Simulation summary

With r²SCAN ΔSCF, we obtain for an In atom (neighbours O at 2.05, 2.06, 2.16, 2.25, 2.37 and 2.51 Å; nearest metal Zn at 3.24 Å; 2.63 Å from the defect) at interstitial H (charge +1; as a hydroxyl; nearest metals Ga at 2.5 Å, In at 2.5 Å, In at 2.6 Å, Ga at 2.7 Å and In at 2.8 Å) in a-InGaZnO (In:Ga:Zn = 4:2:3) (remark: not checked against measurements; a learned potential made the glass; without the cell's charged background, about 0.2 eV higher per unit of positive charge) an In 3d binding energy relative to the average for indium in the defect-free film of 0.32 eV.
With RPBE//rev-vdW-DF2, we obtain for CH₃CH₂CH₃(ads) → CH₃CH₂CH₂(ads) + H(ads) on the Rh(211) surface (remark: the reactant is unbound in this method, so this means little) an activation energy (Ea) relative to the adsorbed reactant state of 0.58 eV.
With ωB97X-D3(BJ), we obtain for gaseous Pt(O2CH)2⁻ (doublet, rearranged, anion of: bis(formato)platinum) a minimum interatomic separation between Pt and O of 2.050 Å.
With HSE06 hybrid DFT, we obtain for substitutional molybdenum on the cadmium site in wurtzite cadmium sulfide (space group P6₃mc, no. 186) a max. stable charge state q of 2 e and a lowest stable net charge of 0.00 e.